crystal & system & method & remark & ν$_{anh}$ (Morse estimate) [cm-1] \\
\hline
hydroxylated α-cristobalite SiO$_{2}$(101) (single silanols, 4.9 OH/nm²) & band of the O-H stretch of weakly hydrogen-bonded OH bonded to Si (the lower in wavenumber of 2 such; one mode per cell) at the reacting site after the step O-Ru(C5H5)* + HCOOH → O-Ru(O2CH)* + CpH (earlier: RuCp2 binds at O-H and loses Cp as CpH), supercell cross-section 1.6 nm² & r²SCAN+rVV10 & such values missed their lab check in r2SCAN+rVV10; the product may have lower forms; rough for a hydrogen-bonded group & 3496 \\